According to DFT-r2SCAN, Hf substituting for Ta (site 3 of 3) in Ta6NbC7 (Immm) (8.33% Hf) has a density of states N(E) averaged over approximately EF ± 0.4 eV of 0.303 states/eV per atom.

According to RPBE, the (0001) surface of 4H-Au (P63/mmc) (16.8 Å film) has an E_vac − EF of 4.95 eV. In experiments on Au (Fm-3m), the work function is 5.31 eV (photoelectric).

According to DFT-PBE, a (100)-oriented film of indium bismuthide (InBi) (≈7 Å thick, Bi → As substitution at the outermost Bi sites) has a mean nearest-neighbour distance of 2.807 Å, a thickness between the outermost atoms of 4.619 Å and a distance from a substituted site to the nearest host atom in the film of 2.737 Å.

According to HSE06@PBE, the (001) facet of scheelite-type silver perrhenate (8.5 Å thick film) has a theoretical minimum direct band gap of 3.842 eV.

According to DFT-r2SCAN, a neutral In interstitial in InAlO3 (R3m) (35-atom cell) has a theoretical widest gap in the density of states around EF of 1.531 eV and a theoretical E_LUMO − E_HOMO of 0.287 eV.

According to r2SCAN+D3(BJ), a 2D sheet of ZrTiP2Cl2 (remark: doubtful) has an E_vac − E_VBM of 6.77 eV.

According to PET-MAD-S 1.6 (machine-learned potential), CsK3Se6 (Cm) has a Voigt–Reuss–Hill shear modulus of 9.14 GPa, an isotropic Young's modulus in the Voigt–Reuss–Hill (VRH) scheme of 22.94 GPa, a frequency of the highest optical mode at Γ in the computed cell of 257.2 cm^-1, an enthalpy of mixing ΔH_mix from the Cmc21 end members Cs2Se3 and K2Se3 of 3.426 meV per atom, a VRH Poisson's ratio of 0.254 and a polycrystalline P-wave velocity of 2.765 km/s.

According to DFT-PBE, the (110) surface of MoSi2-type Ti2Pd (I4/mmm) (4.4 Å film) has a γ_surf of 1.84 J m-2.